Calculated properties

cadmium mercury zinc selenide (CdHgZn<sub>2</sub>Se<sub>4</sub>) in Pm by Stillinger-Weber (force field) => ΔH<sub>mix</sub> relative to CdZnSe<sub>2</sub> (R3m) and HgZnSe<sub>2</sub> (R3m) 0.134 meV per atom
YIn2N3 in Immm, (010) surface, 4.8 Å film by DFT (PBEsol) => electron affinity 3.60 eV
titanium cobalt silicide (TiCoSi) in P-62m, (10-10) face, 15.6 Å film by DFT (PBE) => mean nearest-neighbor separation 2.409 Å, extent of the slab's atomic coordinates along the surface normal 14.54 Å, smallest interatomic separation 2.291 Å
Zr<sub>3</sub>Hg intermetallic in Pm-3n, neutral N at an interstitial site (N<sub>i</sub>), 32-atom cell by DFT (PBEsol) => maximum displacement of a host atom from its unrelaxed position 0.105 Å
CuAu-ordered GaAlAs<sub>2</sub> by GFN1-xTB (tight binding) => bulk modulus B<sub>0</sub> 63 GPa
ZnCdO2 in P-4m2 by DFT (PBEsol) => average volume per atom 13.9 A^3/atom
FeB-type hafnium monosilicide, neutral B at an interstitial site (B<sub>i</sub>), 32-atom cell by DFT (PBEsol) => DOS near E<sub>F</sub> (about ±0.4 eV) 0.315 states/eV per atom
SiCO<sub>4</sub> in C222<sub>1</sub>, (110) face, 4.5 Å film by DFT (r2SCAN) (remark: doubtful: it includes the strain energy of another functional's geometry) => surface energy 0.59 J/m^2
LiNa<sub>2</sub>N<sub>3</sub>C<sub>3</sub>O<sub>3</sub> in Cm by HSE06@PBE => theoretical widest DOS gap near the Fermi level E<sub>F</sub> 5.930 eV, theoretical E<sub>gap</sub> (HOMO-LUMO) 5.930 eV
B2 potassium chloride by DFT (PBE) => theoretical electronic band gap 4.83 eV; vs experiment: KCl (Fm-3m): band gap 8.7 eV (single crystal, direct)
yttrium scandium nitride (YSc<sub>5</sub>N<sub>6</sub>) in C2/m, Mn substituting for Sc (MnSc) (site 3 of 3), 1 in 15 by DFT (PBE) => length of lattice vector a 10.68 Å, b lattice parameter 3.223 Å, length of lattice vector c 9.107 Å, ⟨d⟩ from the doped site to its 6 NNs 2.171 Å, change in average atomic volume -1.758 %
Al2Ga3As5 in Cm, Ti substituting for Al (site 2 of 2), 1 in 6 by DFT-LDA => theoretical widest DOS gap near the Fermi level E<sub>F</sub> 0.601 eV, theoretical E<sub>gap</sub> (HOMO-LUMO) 0.000 eV; vs experiment: Al0.40Ga0.60As (alloy, F-43m): band gap 1.92 eV (film, 296 K, band-edge photoluminescence peak energy, composition by AES)
CuInSe<sub>2</sub> (copper indium diselenide) in P3m1, (11-20) face, 4.1 Å film by DFT (PBEsol) => mean nearest-neighbor separation 2.385 Å, extent of the slab's atomic coordinates along the surface normal 2.635 Å, smallest interatomic separation 2.316 Å
rhombohedral BTO in R3m, Rb substituting for Ba (RbBa), under -1% of biaxial strain in the (0001) plane, 1 in 7 by SevenNet-l3i5 (machine-learned potential) => substitution energy 4.27 eV
rutile (titanium dioxide), P substituting for O (PO), 1 in 16 by DFT (PBE) => substitution energy 6.61 eV
LiGdAg₂ intermetallic in P4/mmm by DFT (PBEsol) => net magnetization 1.84 μ_B/atom
BiScO<sub>2</sub>Se in Cmcm by DFT (r2SCAN) => hole effective mass (harmonic mean over directions) 0.507 mₑ
cesium rubidium hydride (CsRbH<sub>2</sub>) in R-3m, (11-20) face, 10.7 Å film by hybrid DFT (HSE06) => electron affinity 0.73 eV
CoB in Pnma, (001) surface, 5.9 Å film by DFT (PBE) => electron work function 5.07 eV
tin silicide (SnSi<sub>3</sub>) in Fmm2 by DFT (PBEsol) => Hill shear modulus 36.14 GPa, isotropic Young's modulus in the Voigt–Reuss–Hill (VRH) scheme 91.50 GPa
CsCl-type CdGd in Pm-3m, (110) face, 5.3 Å film by DFT (PBEsol) => net magnetization 3.85 μ_B/atom
scandium aluminum gallium nitride (Sc<sub>3</sub>Al<sub>2</sub>GaN<sub>6</sub>) in C2/m by RPBE (remark: doubtful: it includes the strain energy of another functional's geometry) => ΔH<sub>mix</sub> relative to ScAlN<sub>2</sub> (P4/mmm) and ScGaN<sub>2</sub> (P4/mmm) -0.005 meV per atom
SnTaS<sub>2</sub>Se<sub>2</sub> in P2/m, isolated sheet, 1 layer by PBE+D3(BJ) => cleavage energy E<sub>cl</sub> 0.41 J/m^2
rhombohedral BiFeO3 in R3c, neutral Bi vacancy, 40-atom cell by DFT (PBEsol) => M<sub>tot</sub> per cell 1 μB, largest local spin magnetic moment μ<sub>spin</sub> 3.348 μB
LaOI in P4/nmm, neutral La vacancy, 24-atom cell, from the pure elements by PET-OMat-S+D3(BJ) (machine-learned potential) => ΔE<sub>f</sub> 11.68 eV
tungsten titanium telluride (WTiTe<sub>4</sub>) in P-6m2, Sb substituting for Te (SbTe) (next to 3 W), 1 in 16 by DFT-LDA (remark: doubtful: it includes the strain energy of another functional's geometry) => substitution energy 1.09 eV
indium gallium aluminum arsenide (InGa<sub>2</sub>Al<sub>2</sub>As<sub>5</sub>) in Imm2 by PET-OMAD-S (machine-learned potential) => wavenumber of the lowest-lying optical phonon at the Brillouin zone centre (negative if imaginary) 46.89 cm⁻¹
KSbO<sub>3</sub> (potassium metaantimonate) in R-3, (10-11) face, 9.1 Å film by DFT (r2SCAN) => mean nearest-neighbor separation 2.082 Å, extent of the slab's atomic coordinates along the surface normal 9.904 Å, smallest interatomic separation 1.860 Å
Au (gold), (111) face, 14.1 Å film by DFT (PBEsol) => mean nearest-neighbor separation 2.882 Å, extent of the slab's atomic coordinates along the surface normal 11.81 Å, smallest interatomic separation 2.880 Å
cuprostibite (dicopper antimonide), Bi substituting for Sb (BiSb), 1 in 8 by DFT (PBE) => DOS near E<sub>F</sub> (about ±0.4 eV) 0.306 states/eV per atom
Sb<sub>4</sub>Se<sub>3</sub>Te<sub>3</sub>, P substituting for Se (PSe) (site 3 of 3) in a sheet, 1 in 6 by SCAN (remark: doubtful) => electron work function 5.13 eV
Cd4HgTe5 in Imm2 by DFT (PBE) => wavenumber of the lowest-lying optical phonon at the Brillouin zone centre (negative if imaginary) 22.02 cm⁻¹